DFT results

Formula & Case & Theory & Remark & d_TS(Mo-O), breaking bond [Å] & ν_imag of the transition state (magnitude, slab frozen) [cm^-1] & Total net Bader charge of the adsorbed species in the TS geometry [e] & ZPE correction to the forward barrier [eV] \\
\hline
MoO2Br2(a) → MoOBr2(a) + O(a) on the Mo(110) surface with a preadsorbed hydrogen density of 5.3 atoms/nm² & surface cell area 1.12 nm² & rev-vdW-DF2 & the barrier may be too high, as the path starts above the reactants' lowest state & 2.32 & 62 & -2.12 & -0.02 \\